Simulation summary

1. m-ZrO$_2$, silicon–nitrogen defect pair (Si$_{Zr}$–N$_{O}$), charge 0, spin 1/2, on the O site with 4 Zr at a mean 2.21 Å, about C1 symmetry, nucleus: Zr with 6 O at 2.00 to 2.27 Å and 1 N at 2.86 Å, 2.86 Å from the atom with the most spin: r2SCAN on HSE06 geometries (remark: this charge is never the stable one; the isotropic part lacks core polarization; in a test radical the isotropic part was over 25% off the all-electron value) axial ⁹¹Zr hyperfine coupling b (A∥ = a + 2b) -1.31 MHz
2. sphalerite ZnTe, germanium substitutional on tellurium (Ge$_{Te}$), defects of charge -2 at 1 × 10²⁰ cm⁻³, no scattering by free electrons or holes: PBEsol (partly with r2SCAN force constants) + T-matrix and Boltzmann transport (remark: the same calculation in r2SCAN missed its lab check on dopants that give free carriers; the change in the bonds probably reaches beyond the atoms calculated) mean phonon-defect scattering rate from the mass change alone (0.5 THz) 0.018 ns⁻¹, mean phonon-defect scattering rate from the mass change alone (1 THz) 0.39 ns⁻¹, mean phonon-defect scattering rate from the mass change alone (1.5 THz) 4.0 ns⁻¹, mean phonon-defect scattering rate from the mass change alone (2 THz) 7.9 ns⁻¹
3. α-Al$_2$O$_3$ in R-3c, lanthanum–calcium defect pair (La$_{Al}$–Ca$_{Al}$), charge -1, atom: Ca with 6 O at 2.05 to 2.35 Å, part of the defect: HSE06 ΔSCF on r2SCAN geometries (remark: such values missed their lab check, which had only other elements) core-level Ca 2p binding-energy shift (relative to Ca on Al's site at charge -1) 0.17 eV
4. amorphous SiO2 with 1.4 free OH per nm², ligand transfer O* + SiF4 → O-SiF3* + F*, which hands F to a top Si atom (originally bonded to 4 O), 1.45 nm² cell: r2SCAN+rVV10 (remark: one patch of a glass that a learned potential made; the site is in a strained three-membered ring; the surface is metastable, as it has a lower form) zero-point correction to the activation barrier (from the adsorbed state) 0.00 eV, zero-point correction to the transition-state energy (relative to the separated reactants) 0.03 eV, zero-point correction to the adsorption energy before reaction 0.02 eV, zero-point correction to the reaction energy (from the separated reactants to the product) 0.05 eV
5. amorphous indium-zinc oxide (1:2 In:Zn), In atom (with a share of the trapped electrons; neighbours O at 2.08, 2.09 and 2.15 Å; nearest metal In at 2.66 Å; 3.97 Å from the defect) at interstitial H (charge -1; as a hydroxyl; nearest metals Zn at 2.4 Å, Zn at 2.5 Å, In at 2.9 Å, Zn at 3.0 Å and In at 3.1 Å): LAK on r2SCAN geometries (remark: such values missed their lab check, which had only other elements; a learned potential made the glass; it may ionize in a larger cell; metals trap two of the electrons, and in HSE06 such forms are almost never as stable as charge +1; includes a lasting rearrangement of the glass) quadrupole coupling C_Q of ¹¹⁵In -283 MHz, field-gradient asymmetry η 0.61
6. a-InGaZnO (In:Ga:Zn = 3:2:1), Ga atom (bonded to 4 O; 3.25 Å from the defect) at an O vacancy holding one H (charge -1; as H on metal; the missing O was bonded to 1 In, 1 Ga and 1 Zn; nearest metals Zn at 1.9 Å, Ga at 1.9 Å, In at 2.2 Å, Ga at 3.2 Å and In at 3.7 Å): HSE06 on r2SCAN geometries (remark: such values missed their lab check; a learned potential made the glass; metals trap two of the electrons, and in HSE06 such forms are almost never as stable as charge +1; the sign means little, as η is near 1) quadrupole coupling C_Q of ⁷¹Ga 20.2 MHz
7. wurtzite InN in P63mc, C on In's site, charge +1, C relaxed off the site, no free-carrier scattering, averaged over directions: PBEsol (partly with r2SCAN force constants) + T-matrix and Boltzmann transport (remark: the same calculation in r2SCAN missed its lab check on dopants that give free carriers; the defect's scattering is probably a little low; from a small supercell, whose images affect the defect strongly; the host's gap nearly or wholly closes in this functional) lattice thermal conductivity at 300 K (1e17 defects/cm³) 111 W/(m K), lattice thermal conductivity at 300 K (1e18 defects/cm³) 103 W/(m K), lattice thermal conductivity at 300 K (1e19 defects/cm³) 69.0 W/(m K), lattice thermal conductivity at 300 K (1e20 defects/cm³) 25.0 W/(m K)
8. C-for-Si substitution in the near-interface region of the Al$_2$O$_3$/4H-SiC(0001) stack, 4H-SiC(000-1)/Al$_2$O$_3$, C face, interface 2, 0.6 Å inside the SiC, site coordination 4 C: hybrid DFT (HSE06) (remark: one site in one model) net spin moment (charge state -1) 1 μB, length of the C atom's shortest bond, to C (charge state -1) 1.583 Å, intrinsic atomic orbital (IAO) charge of the C atom (charge state -1) 0.10 e, largest Hirshfeld spin of one atom, on C (charge state -1) 0.62 μB
9. amorphous In2O3, O atom (bonded to 4 In at 2.13 to 2.29 Å), defect-free, quenched sample 6: r2SCAN with semicore states (remark: such values missed their lab check; a learned potential made the glass) quadrupole coupling C_Q of ¹⁷O -0.97 MHz
10. abstraction reaction AlH(CH$_3$)$_2$ + CF$_3$ → AlH(CH$_2$)(CH$_3$) + CHF$_3$ in the gas phase: transition-state theory with Eckart tunneling on ωB97M-V//ωB97X-D3(BJ) log10 of the reaction probability per collision (100 °C, high-pressure limit) -8.5, log10 of the reaction probability per collision (200 °C, high-pressure limit) -7.9, log10 of the reaction probability per collision (300 °C, high-pressure limit) -7.4, log10 of the reaction probability per collision (400 °C, high-pressure limit) -7.0
11. short-circuited NiAl/PbZr$_{0.5}$Ti$_{0.5}$O$_3$/NiAl (001) heterostructure with Ni-terminated NiAl and with PbZr$_{0.5}$Ti$_{0.5}$O$_3$ in the tetragonal P4mm phase, 17 cation planes thick, ending in (Zr,Ti)O2, ordered alloy, CsCl-type NiAl strained to fit the film, abrupt single-domain model, at the interface that the polarization points toward: r2SCAN+rVV10 (remark: not checked against measurements) areal density of contacts from the film's Ti to the electrode's Al 3.1 per nm², shortest length of contacts from the film's Ti to the electrode's Al 3.19 Å, mean length of contacts from the film's Ti to the electrode's Al 3.19 Å
12. F-terminated monoclinic HfO$_2$(001) (7.6 bridging F/nm²), surface Hf atom (bonded to 4 O and 2 F, and to Cl of the adsorbate; 0.9 Å below the adsorbate-free surface's top heavy atom) beside reacted HCl (split into Cl (on Hf) and H (on O)), surface coverage 0.95 nm⁻²: r2SCAN ΔSCF on r2SCAN+rVV10 geometries (remark: its lab check passed, but had no case like this; one of several forms of this termination; the surface is metastable, as it has a lower form; other products may be lower; less sure for a transition metal in a compound) core-level Hf 4f7/2 binding-energy shift (relative to the substrate's own line) 0.49 eV, initial-state part of the Hf 4f7/2 shift (relative to the substrate's own line) 0.24 eV, final-state (screening) part of the Hf 4f7/2 shift (relative to the substrate's own line) 0.25 eV